With r2SCAN, we obtain for AgF3 (P6_122, no. 178) a volume per atom of 14.1 Å³ per atom. With HSE06, we obtain for Gd3Y13O24 (P1, no. 1) a computed direct band gap of 5.54 eV. Calculations on the Co8B(110) surface (Fm-3m, no. 225) with r2SCAN yield a surface energy γ of 2.47 J/m2. Calculations on AgRuO(PO4) (Pnma) with r²SCAN+rVV10 yield a largest atomic magnetic moment of 0.74 Bohr magnetons, a μ_0M_s of 0.00 T and an energy advantage of parallel spin alignment over the best alternative arrangement of -125 meV per magnetic atom. Calculations on Zr2MoN4 (C2/m, no. 12) with the learned potential PET-MAD, at its own relaxed structure and not DFT's yield an equilibrium volume predicted by a machine-learned interatomic potential of 11.45 Å³ per atom, a MLIP formation energy (MLIP-relaxed structures) of -1.318 eV per atom and a formation energy with respect to competing phases, with relaxations and energies from the same ML interatomic potential of 76 meV/atom. With r2SCAN, we obtain for the Nb4V3Mn11(110) surface (P4/mmm, no. 123) a vacuum work function of 4.30 eV. Calculations on In4W2CON6 (P3_1, no. 144) with r2SCAN yield a formation energy from the elements of -0.24 eV per atom. Calculations on V2SbO6 (P4_2/mnm, no. 136) with r²SCANh yield a computed band gap of 1.07 eV. With r2SCAN, we obtain for SrCaRuH6 (F-43m, no. 216) a compression modulus of 56 GPa. Calculations on CrIr2O7 (P21) with r²SCAN+rVV10 yield a volume per atom of 12.9 Å³ per atom. Calculations on SrMo2O6 (P2_1/m, no. 11) with r2SCAN (remark: the magnetic order is undecided) yield a largest atomic magnetic moment of 0.56 Bohr magnetons, a μ_0M_s of 0.08 T, an unsigned degree of spin polarisation at EF of 49 % and an energy advantage of parallel spin alignment over the best alternative arrangement of 1 meV per magnetic atom. Calculations on Zn3TeO6 (R3, no. 146) with HSE06 yield a computed direct band gap of 3.29 eV. With r2SCAN, we obtain for the Zr3GeO8(100) surface (I-42m, no. 121) a surface energy γ of 1.57 J/m2. With r2SCAN, we obtain for SrW5Ge3 (P-1, no. 2) a volume per atom of 19.4 Å³ per atom. With r²SCAN+D4, we obtain for W26S53 (Pm) a theoretical density of 7.31 g/cm^3 and a decomposition energy ΔEd (compound minus competing phases) of 25 meV/atom. With r2SCAN, we obtain for SmScRu2Si2 (P4/nmm, no. 129) (remark: 4f moments left out) a net magnetic moment μ of 0.00 Bohr magnetons per atom. Calculations on the Ti4O4N(130) surface (I4/m, no. 87) with r2SCAN yield a surface energy γ of 1.41 J/m2. With r2SCAN, we obtain for Mg6As (Cmcm) a formation energy from the elements of -0.23 eV per atom. With spin-polarised G0W0 from r²SCAN (with PBEsol+U's spin-orbit coupling added), we obtain for 2H-CuFeO2 (P6_3/mmc, no. 194) (start: r²SCAN) a spin–orbit-corrected G₀W₀(r²SCAN) bandgap of 1.25 eV, an exchange splitting of the conduction band edge from G0W0 on top of r2SCAN including spin-orbit coupling of 0.00 eV and a position of the lowest empty d state relative to the CBM from r²SCAN-based G₀W₀ with spin-orbit coupling of 0.00 eV. Calculations on Tl4TiO4 (P2_1/m, no. 11) with r2SCAN yield a formation energy from the elements of -1.59 eV per atom. With r2SCAN, we obtain for NaAuHfO3 (C2/m, no. 12) (spin polarization neglected) a formation energy from the elements of -2.36 eV per atom. Calculations on TiIrO4 (Pc, no. 7) with r2SCAN yield a formation energy from the elements of -2.07 eV per atom. Calculations on CaMo2O4 (I-4m2, no. 119) with HSE06 yield a volume per atom of 12.0 Å³ per atom. Calculations on SrAlO2F (P1, no. 1) with r2SCAN yield a net magnetic moment μ of 0.00 Bohr magnetons per atom.